Q: What does PBEsol (partly with r²SCAN force constants) + T-matrix and Boltzmann transport give for Ta in an interstitial position in 3C-SiC (charge +3, no free-carrier scattering, 1e20 defects/cm³) (remark: the same calculation in r2SCAN missed its lab check on dopants that give free carriers; the defect's scattering is probably a little low; may not be converged in the phonon mesh; from a small supercell, whose images affect the defect strongly; rough, as a distortion around the defect is nearly unstable)?
A: The lattice contribution to thermal conductivity at 300 K including boundary scattering with Lb = 20 nm is 24.1 W/m·K, the lattice contribution to thermal conductivity at 300 K including boundary scattering with Lb = 100 nm is 42.8 W/m·K and the lattice contribution to thermal conductivity at 300 K including boundary scattering with Lb = 1000 nm is 57.0 W/m·K.